Compound & Space group & Case & Functional & IP [eV] \\
\hline
Ba2H3I & P-3m1 & (11-20) surface, 11.1 Å film & WC & 3.65 \\
InGa4PAs4 & Imm2 & (010) surface, 4.0 Å film & PBEsol+D3 & 5.04 \\